r²SCAN+rVV10 gives 2,2,6,6-tetramethyl-3,5-heptanedione (enol) adsorbed on bare Mo(110) (coverage 0.65 per nm², intact) a shortest bond from adsorbate O to surface Mo of 2.10 Å, a shortest bond from adsorbate C to surface Mo of 2.18 Å, a largest change in C-O bond length on adsorption of 0.168 Å, a largest change in C-C bond length on adsorption of 0.098 Å and a largest change in O-H bond length on adsorption of -0.056 Å.